Calculated properties

mBEEF predicts that a (001)-oriented film of BiAlO3 (thickness ≈ 10 Å, indices referred to the ordered cell, Ga substituted for the outermost Bi) has a VBM depth below vacuum of 5.54 eV.
HSE12s predicts that the (10-11) surface of NaMnCl3 (R-3) (5.4 Å film) has a VBM depth below vacuum of 7.23 eV.
r2SCAN predicts that the (0 0 1) facet of tetragonal K2CdSnS4 (I-42m, no. 121) (13.4 Å thick layer) has a VBM depth below vacuum of 6.11 eV.
MVS gives a two-dimensional crystal of monoclinic HfSTe (Pm, no. 6) (1L) (remark: doubtful: the cells may differ in a second way, such as a distortion that only some of them made, so their differences needn't come from the stated change) a VBM depth below vacuum of 5.42 eV.
HISS+SOC predicts that a sheet of Ga3TeSeS (Cm) (1 layer) (remark: doubtful) has a VBM depth below vacuum of 5.80 eV.
r2SCAN gives an I dopant on a Cl site in a sheet of ScOCl (scandium oxychloride) (on 1 of 8 sublattice sites) (remark: doubtful) a VBM depth below vacuum of 7.42 eV.
MVS predicts that the (11-20) facet of rhombohedral LaTlSeTe (R3m, no. 160) (4.5 Å thick layer) has a VBM depth below vacuum of 5.27 eV.
rev-vdW-DF2 predicts that the (11-20) facet of trigonal Rb2KRhCl6 (P-3m1, no. 164) (10.5 Å thick layer) has a VBM depth below vacuum of 5.65 eV.
r2SCAN gives the (11-20) facet of trigonal Ba2CdZnO2S2 (P3m1, no. 156) (4.1 Å thick layer) a VBM depth below vacuum of 4.50 eV.
HLE17 gives the (0 1 0) facet of monoclinic ZnMoO4 (zinc molybdate) (P21/c, no. 14) (10.2 Å thick layer) a VBM depth below vacuum of 9.41 eV.
HSE12s predicts that a sheet of NbSe2IBr (P-1) (2 layers) has a VBM depth below vacuum of 5.79 eV.
HISS predicts that the (1 0 0) facet of tetragonal Na3CoO2 (P42/mnm, no. 136) (13.9 Å thick layer) has a VBM depth below vacuum of 3.73 eV.